Calculated properties

With r2SCAN+rVV10, we obtain for the etch step (*Si)(*SiF)SiF2 + HF(g) → (*SiF)SiF3 + *SiH (HF breaking the Si-Si back bond; once the site has reacted with 1 F2) on F-Si(110) surface with each top Si atom singly terminated (1.25 nm² surface cell) (remark: its k-points omit Γ, so the gap may be too wide) a highest occupied level of the slab relative to the vacuum level before reaction of -7.08 eV and a lowest unoccupied level of the slab relative to the vacuum level before reaction of -5.07 eV.